DFT results

transition-state theory on ωB97M-V//r2SCAN+rVV10 run on Si(001)-(2×1)-Cl surface with the in-plane lattice strained −3.0% from its unstrained value, reaction SiCl2(g) + Cl* → SiCl3* (insertion in a surface bond) at a surface Si atom, 2.22 nm² supercell (remark: not checked against measurements) finished: log₁₀ of the first-order rate constant for reaction from the adsorbed state, in s⁻¹, at 800 °C = 8.4